1. hydroxylated α-cristobalite SiO2(101) with 4.9 single silanols per nm², reaction O-Ni(dmamp)* + H2O → O-Ni(OH)* + Hdmamp (co-reactant's ligand exchange; following O-H* + Ni(dmamp)2 → O-Ni(dmamp)* + Hdmamp; the grafted Ni is bonded to one O and one OH of the surface; dmamp = 1-dimethylamino-2-methyl-2-propoxo), 1.63 nm² surface cell: transition-state theory on r2SCAN+rVV10 (remark: this method missed its lab check on barriers; a lower path may exist; a spin crossing wasn't calculated; its electronic state is in doubt; the products lie above the transition state; the reference surface isn't in its lowest form; the reference surface relaxed to a lower form) log10(rate/s⁻¹) per free site from the gas at 1 Torr, 100 °C 2.4, log10(rate/s⁻¹) per free site from the gas at 1 Torr, 200 °C 2.2, log10(rate/s⁻¹) per free site from the gas at 1 Torr, 300 °C 2.1, log10(rate/s⁻¹) per free site from the gas at 1 Torr, 400 °C 2.0